DFT results

Within DD-PBE0 on HSE06 geometries, a V(Si) center in zinc-blende Si₀.₅Ge₀.₅ (an ordered alloy, charge -2, spin 1, about C3v symmetry, nucleus: Ge with 3 Si at 2.41 to 2.44 Å, with the most spin, mean of 3 alike) (remark: the ground state is unsure; the isotropic part lacks core polarization) is found to have an isotropic component of the germanium-73 hyperfine tensor of -96.8 MHz and a b(⁷³Ge) (hyperfine tensor with A∥ = a + 2b) of -5.50 MHz.

Within PBEsol on HSE06 geometries, a V(Ge) center in argutite (germania) (charge -1, spin 1/2, about Cs symmetry, nucleus: Ge with 6 O at 1.77 to 1.96 Å, 3.48 Å from the atom with the most spin, mean of 2 alike) (remark: the state is in doubt; the isotropic part lacks core polarization) is found to have an isotropic component of the germanium-73 hyperfine tensor of -2.41 MHz and a b(⁷³Ge) (hyperfine tensor with A∥ = a + 2b) of -0.17 MHz.

Within PBEsol on HSE06 geometries, the B(Ge)-V(Ge) associate in Ge (germanium) (at the measured lattice, charge 0, spin 1/2, about Cs symmetry, nucleus: Ge with 4 Ge at 2.44 to 2.47 Å, 4.11 Å from the atom with the most spin, mean of 2 alike) (remark: sensitive to the k-mesh; rough, as it's sensitive to the k-mesh; the isotropic part lacks core polarization) is found to have an isotropic component of the germanium-73 hyperfine tensor of -13.8 MHz and a b(⁷³Ge) (hyperfine tensor with A∥ = a + 2b) of -1.56 MHz.